DFT results

compound	space group	system	theory	remark	result
RuMnVTi	P4mm, tetragonal	lattice fixed to that of TiVMnFe	GGA-PBE	-	density of states within about 0.2 eV of the Fermi level 0.316 states/eV per atom; mean Fermi velocity 4.386 10⁵ m/s
Nb2GeS	Imm2, orthorhombic	-	GGA-PBE	doubtful	density of states within about 0.2 eV of the Fermi level 0.196 states/eV per atom
MoW7	P-4m2, tetragonal	-1% strain applied along the [110] axis	GGA-PBEsol	doubtful	density of states within about 0.2 eV of the Fermi level 0.401 states/eV per atom
Ga6PdLa	P4/mmm, tetragonal	biaxial ε_∥ = -3.6%, (110) plane	GGA-PBE	-	density of states within about 0.2 eV of the Fermi level 0.283 states/eV per atom; mean in-plane stress, positive in tension -4.091 GPa
Ge7Si	R3, rhombohedral	-	LDA	-	density of states within about 0.2 eV of the Fermi level 0.170 states/eV per atom
MgZr3	Pm-3m	-	PBEsol+SOC	-	density of states within about 0.2 eV of the Fermi level 1.039 states/eV per atom; mean Fermi velocity 2.599 10⁵ m/s
CoNiSi4	P4/mmm, tetragonal	-	GGA-PBE	-	density of states within about 0.2 eV of the Fermi level 0.195 states/eV per atom
Ca2GaIn	Amm2	-	GGA-PBEsol	-	density of states within about 0.2 eV of the Fermi level 0.469 states/eV per atom; mean Fermi velocity 5.699 10⁵ m/s
HfWS2Te2	P-6m2, hexagonal	-	rev-vdW-DF2	-	density of states within about 0.2 eV of the Fermi level 0.481 states/eV per atom
Sr2ZrRuO6	I4/m	-	GGA-PBEsol	-	density of states within about 0.2 eV of the Fermi level 0.272 states/eV per atom; spin polarisation near the Fermi level -95.21 %; largest spin moment on one atom 1.394 μB
TaSbBr	P3m1, trigonal	-	LDA	doubtful	density of states within about 0.2 eV of the Fermi level 0.481 states/eV per atom
Ag2CuSn	Pmm2	-	r²SCAN	doubtful: the k-mesh, or the interpolation on it, may be too coarse	density of states within about 0.2 eV of the Fermi level 0.260 states/eV per atom
Hg2SbBr	P3m1, trigonal	lattice fixed to that of Hg2BiBr	PBEsol+D3(BJ)	-	density of states within about 0.2 eV of the Fermi level 0.426 states/eV per atom; mean Fermi velocity 6.184 10⁵ m/s
Mn2PdCo3	P3m1, trigonal	-	GGA-PBE	doubtful: the cell isn't fully relaxed	density of states within about 0.2 eV of the Fermi level 1.259 states/eV per atom; spin polarisation near the Fermi level -39.19 %; largest spin moment on one atom 1.784 μB
NiY2SiS6	P4/mmm, tetragonal	-	PW91	-	density of states within about 0.2 eV of the Fermi level 0.353 states/eV per atom
Al4CuIr	P4/mmm, tetragonal	-	LDA	-	density of states within about 0.2 eV of the Fermi level 0.405 states/eV per atom
PdPtSi	P-62m, hexagonal	biaxial ε_∥ = -1.5%, (0001) plane	GGA-PBE	-	density of states within about 0.2 eV of the Fermi level 0.196 states/eV per atom; energy relative to the unstrained cell 4.724 meV/atom; mean in-plane stress, positive in tension -3.533 GPa
LuNi2Si2	I4/mmm	-3% biaxial strain in the (001) plane	GGA-PBEsol	-	density of states within about 0.2 eV of the Fermi level 0.723 states/eV per atom; energy relative to the unstrained cell 16.52 meV/atom; mean in-plane stress, positive in tension -6.294 GPa
Zr2HfN3	I4/mmm, tetragonal	-	GGA-PBEsol	-	density of states within about 0.2 eV of the Fermi level 0.315 states/eV per atom
Ni5Pd	P-6m2, hexagonal	-	r²SCAN	-	density of states within about 0.2 eV of the Fermi level 1.318 states/eV per atom; spin polarisation near the Fermi level -75.15 %; largest spin moment on one atom 0.820 μB
PdPtCo6	P4/mmm, tetragonal	-	MS2	-	density of states within about 0.2 eV of the Fermi level 0.803 states/eV per atom; spin polarisation near the Fermi level -61.65 %; largest spin moment on one atom 1.931 μB
ε-tantalum(III) nitride	P-62m, hexagonal	-	WC	-	density of states within about 0.2 eV of the Fermi level 0.096 states/eV per atom
Pb4Pt	Ccce, orthorhombic	-	rev-vdW-DF2	-	density of states within about 0.2 eV of the Fermi level 0.452 states/eV per atom
ZrWSi	P3m1	-	SCAN	-	density of states within about 0.2 eV of the Fermi level 0.494 states/eV per atom; mean Fermi velocity 4.088 10⁵ m/s